Computed values

According to transition-state theory on r2SCAN+rVV10, the reaction [C5H7O2]* + HfCp2Cl2 → Cl* + [C5H7O2]Hf(C5H5)2Cl* (HfCp2Cl2 = dichlorobis(cyclopentadienyl)hafnium) at a full inhibitor layer of acetylacetone (enol) (bound by Hacac → C5H7O2* + ½ H2; 2.5 per nm²) on bare Ru(0001) (1.57 nm² cell, gas at 10 Pa) (remark: not checked against measurements; an unconfirmed saddle; with estimated vibrations) has an activation energy for reaction out of the adsorbed state from the Arrhenius equation at 250 °C of 0.87 eV, a log10 A (s⁻¹), reaction from the adsorbed state, 250 °C of 11.6, a log10[k(250 °C)/s⁻¹] for the adsorbed precursor state reacting of 3.2, a log10 of the backward rate constant (s⁻¹) at 250 °C of -0.7 and a log10 of the site-normalised forward rate (s⁻¹) at 250 °C, reverse step neglected of -2.2.

According to transition-state theory on r2SCAN+rVV10, the reaction SiMe(NMe2)3 → SiC7H21N3(H)* (in which the surface's O-H bond parts, with what it took from the surface in brackets; SiMe(NMe2)3 = tris(dimethylamino)(methyl)silane) on amorphous SiO2 surface bearing 4.1 OH groups per nm² (surface cell area 1.45 nm², p = 10 Pa) (remark: this method missed its lab check on sticking probabilities; one patch of a glass that a learned potential made; the adsorbed and transition states count from slightly different forms of the surface; the reference surface relaxed to a lower form; the slab has a lower form) has an activation energy for reaction out of the adsorbed state from the Arrhenius equation at 250 °C of 0.24 eV, a log10 A (s⁻¹), reaction from the adsorbed state, 250 °C of 14.1, a log10[k(250 °C)/s⁻¹] for the adsorbed precursor state reacting of 11.7 and a log10 of the site-normalised forward rate (s⁻¹) at 250 °C, reverse step neglected of 4.2.

According to transition-state theory on optB88-vdW//r2SCAN+rVV10, the reaction HfCp(NMe2)3 → C11H22HfN3* + H* (by C-H scission; HfCp(NMe2)3 = (cyclopentadienyl)tris(dimethylamido)hafnium) at a full inhibitor layer of diethyl sulfide (bound by Et2S → C2H5S* + C2H5*; 2.7 per nm²), less one molecule per cell, on clean (110) surface of tungsten (surface cell area 1.48 nm², p = 10 Pa) (remark: not checked against measurements; an unconfirmed saddle; the inhibitors move aside, over an unknown barrier; with estimated vibrations) has an activation energy for reaction out of the adsorbed state from the Arrhenius equation at 250 °C of 0.37 eV, a log10[k(250 °C)/s⁻¹] for the adsorbed precursor state reacting of 9.5, a log10 of the backward rate constant (s⁻¹) at 250 °C of 7.5 and a base-10 logarithm of the reactive sticking coefficient, 250 °C of -2.3.

At the transition-state theory on optB88-vdW//r2SCAN+rVV10 level, the reaction N-H* + SiH3Me → N-SiH2Me* + H2 (SiH3Me = methylsilane) on amorphous Si3N4 with surface densities of 4.3 NH2 and 4.3 NH per nm² (surface cell area 1.16 nm², p = 10 Pa) (remark: r2SCAN+rVV10 missed its lab check on sticking probabilities; its edge-sharing tetrahedra may be unusually reactive; one patch of a glass that a learned potential made; the slab has a lower form) shows an activation energy for reaction out of the adsorbed state from the Arrhenius equation at 250 °C of 1.37 eV, a log10[k(250 °C)/s⁻¹] for the adsorbed precursor state reacting of -2.6, a log10 of the backward rate constant (s⁻¹) at 250 °C of -9.5 and a base-10 logarithm of the reactive sticking coefficient, 250 °C of -14.8.

At the transition-state theory on ωB97M-V//r2SCAN+rVV10 level, the reaction O-H* + MoO2Cl2 → O-MoO2Cl* + HCl at a full inhibitor layer of butyltrihydroxysilane (bound by Si(nBu)(OH)3 + OH* → SiC4H11O3* + H2O; 3.6 per nm²), less one molecule per cell, on amorphous Al2O3 surface bearing 7.2 OH groups per nm² (surface cell area 1.11 nm², p = 10 Pa) (remark: not checked against measurements; an unconfirmed saddle; one patch of a glass that a learned potential made; the slab has a lower form; with estimated vibrations) shows an activation energy for reaction out of the adsorbed state from the Arrhenius equation at 400 °C of 0.08 eV, a log10[k(400 °C)/s⁻¹] for the adsorbed precursor state reacting of 12.6, a log10 of the backward rate constant (s⁻¹) at 400 °C of 11.9 and a base-10 logarithm of the reactive sticking coefficient, 400 °C of 0.0.